Computed values

Compound & Space group & Theory & Result \\
\hline
AsS$_2$ & C2 & r²SCAN+rVV10 shifted to the HSE06 gap & static index of refraction (electronic only) 2.72; electronic contribution to the dielectric constant 7.39; refractive index at a wavelength of 589 nm 2.96; long-wavelength Δn 0.428; optical anisotropy Δn (589 nm) 0.558; direct absorption onset at α = 1 μm⁻¹ 2.83 eV \\
CdAlSbPo & R3m & HSE06 & calculated energy band gap 0.9 eV \\